Calculated properties

According to PBEsol ΔSCF on r2SCAN+rVV10 geometries, a surface W atom (bonded to H and 10 W, and to C of the adsorbate; level with the adsorbate-free surface's top heavy atom; one of 4 alike) beside the adsorbed product of the step ZnEt* → Zn* + Et* (earlier: ZnEt2 dissociates at its bond to Et) on bare W(110) surface (coverage 0.88 × 10¹⁴ cm⁻²) (remark: its lab check passed, but had no case like this; the product may have lower forms) has a BE(W 4f7/2) relative to the Fermi edge with single-line experimental calibration of 31.23 eV and a W 4f7/2 relative binding energy (substrate line set to zero) of -0.16 eV.